1. Y2ScInAlN5 (Imm2): HSE (remark: doubtful: it includes the strain energy of another functional's geometry) formation energy referenced to the Imm2 phases of Sc₃InAlN₅ and Y₃InAlN₅ 9.871 meV/atom